crystal & theory & remark & result \\
\hline
CH2CHN adsorbed on Al/Ni-terminated NiAl(110) & rev-vdW-DF2 & - & intramolecular C–N bond length of the adsorbed species 1.34 Å \\
*Ti(C2H5)I3 → *TiI3 + *C2H5 on the Al-terminated (110) facet of Al3Ti & r2SCAN+rVV10//rev-vdW-DF2 & the same calculation in rev-vdW-DF2 missed its lab check; may include the slab's own magnetism; the saddle has no imaginary mode on a rigid slab & activation barrier relative to the adsorbed reactant 0.33 eV \\